DFT results

We ran r2SCAN+D3(BJ) on Li2IrI3Br3 (space group P1) and found that its mean distance from I to its 3 nearest neighbours is 2.833 Å.
We ran GGA-PBEsol on LiBaBiI₅Cl (space group P1) and found that its mean distance from I to its 3 nearest neighbours is 3.162 Å.
When NaLiMnI2Br2 (space group C2) is calculated with r²SCAN, the mean distance from I to its 3 nearest neighbours is 2.940 Å and the mean distance from Br to its 3 nearest neighbours is 2.645 Å.